Simulation summary

With rev-vdW-DF2, we obtain for the band of the wag of SiH2 bonded to Cl and Si (one mode per cell) at the reacting site after the step SiH2Cl2(g) → SiH2Cl* + Cl* (at the two atoms of one dimer (bare Si and bare Si)) on Si (001) (2×1 phase, H-capped elsewhere) (2.4 nm² surface cell) (remark: not checked against measurements; the product may have lower forms) a surface-normal component of the infrared intensity per cell of 97 km/mol. Calculations on the band of the antisymmetric deformation of CH3 bonded to In (4 modes per cell) at the reacting site after the step O-H* + InMe3 → O-InMe2* + CH4 on (101)-oriented alpha-cristobalite SiO2 with 4.9 Q3 Si-OH surface sites per nm² (1.6 nm² surface cell) with DFT (PBEsol) (remark: not checked against measurements; the product may have lower forms; rough, from few k-points) yield a sum of the two in-plane components of the infrared intensity per cell of 8.3 km/mol.